First-principles data

Q: What does PBEsol on HSE06 geometries give for Pd on Ga's site in zinc-blende GaAs (F-43m) (charge -1, spin 1, about C3v symmetry, nucleus: As with 4 Ga at 2.45 to 2.47 Å, 6.18 Å from the atom with the most spin, mean of 6 alike) (remark: the ground state is unsure; sensitive to the k-mesh; rough, as it's sensitive to the k-mesh)?
A: The C<sub>Q</sub>(⁷⁵As) is -8.92 MHz.

Q: What does r²SCAN on r²SCAN+rVV10 geometries give for a freestanding (001)-oriented monoclinic Hf<sub>0.5</sub>Zr<sub>0.5</sub>O<sub>2</sub> (P21/c) thin film with a thickness of 2 cation layers (Hf/Zr in alternate layers, double-sided adsorption, 2 H<sub>2</sub>O per side, cell area 27 Å²) (remark: not checked against measurements)?
A: The E<sub>form</sub> from bulk monoclinic P21/c and free molecular H<sub>2</sub>O at 0 K is -74.2 meV per cation.